DFT results

crystal	system	functional	remark	result
β-Si3N4(0001) with 6.0 OH and 6.0 NH per nm²	etch step (*N)2(*NH)Si(OH) + HF(g) + NH3(g) → (*N)2SiF(OH)···*NH2 + NH3(g) (HF adding across the Si-N back bond (to *NH), with NH3 as the proton's relay), 1.50 nm² cell	HSE06-D3(BJ)//r2SCAN+rVV10	one edge is a state of the slab's back; the surface is metastable, as it has a lower form	theoretical E_g of the thin slab before reaction, surface states included 5.02 eV; vacuum-aligned HOMO level of the starting slab -7.26 eV; pre-reaction lowest unoccupied energy level of the slab with respect to vacuum -2.24 eV; theoretical HOMO–LUMO gap of the thin slab after the step (including surface states, any gaseous product removed) 5.00 eV; highest occupied energy level of the slab relative to vacuum after the reaction step and removal of any gaseous product -6.83 eV; position of the slab's lowest empty electronic level after the step and loss of any gaseous product (vacuum level set to zero) -1.82 eV
bare α-quartz SiO2(0001), closed by siloxane bridges	reaction BCl3 → BCl2* + Cl* (dissociative adsorption), 1.44 nm² cell	HSE06-D3(BJ)//r2SCAN+rVV10	may be largely strain; one edge is a state of the slab's back	theoretical thin-slab band gap including surface states with the products adsorbed 6.51 eV
(2×1)-reconstructed Si(001) slab with the remaining surface sites capped by Cl atoms	reaction Ge2H6(g) → Ge2H5* + H* (dissociative adsorption) at the two atoms of one dimer (bare Si and bare Si), lateral cell size 2.36 nm²	r2SCAN+rVV10	its k-points omit Γ, so the gap may be too wide	theoretical thin-slab E_g including surface states prior to reaction 1.17 eV; theoretical gap between the highest occupied and lowest unoccupied levels of the thin slab at the transition state (surface states included) 1.33 eV; theoretical thin-slab band gap including surface states with the products adsorbed 1.84 eV